Calculations on the (11-20) surface of InGaNAs (P3m1) (3.7 Å film) with DFT (PBE) yield a mean distance to the nearest neighbour of 2.095 Å, a distance between the film's outermost nuclei of 3.052 Å and a shortest distance between two atoms of 1.879 Å.
With DFT (PBEsol), we obtain for a neutral C interstitial in Ti2HgC2 (P4mm) (40-atom cell, from the pure elements) (remark: doubtful: it includes the strain energy of another functional's geometry) a formation energy of 1.85 eV.
Calculations on a Cd substitutional on Bi (site 2 of 2) in a sheet of Bi2ScSbTe6 (1 in 4) with DFT (PBEsol) (remark: doubtful) yield a work function of 5.12 eV.
Calculations on neutral antisite Si on the Ge sublattice (site 1 of 2) in ordered Ge2.5Si0.5N4 (#82) (28-atom cell) with HSE06@PBE yield a theoretical widest gap near the Fermi level of 3.987 eV and a theoretical gap between filled and empty levels of 3.987 eV.
Calculations on the (100) face of Al2Ga3PSb4 (#44) (4.2 Å film) with SevenNet-l3i5 (machine-learned potential) yield a surface energy of 0.43 J/m².
Calculations on the (001) face of Cd2Au3 (#12) (9.5 Å film) with DFT (PBEsol) (remark: doubtful: the k-mesh, or the interpolation on it, may be too coarse) yield a density of states within about 0.2 eV of the Fermi level of 0.306 states/eV per atom.
With PET-MAD-S 1.6+D3(BJ) (machine-learned potential), we obtain for the (10-10) face of Ga3PAs2 (#186) (6.8 Å film) a surface energy of 0.77 J/m².
Calculations on the (11-20) face of β-sodium disulfide (#194) (11.3 Å film) with HSE06@PBE yield a theoretical band gap of 2.24 eV.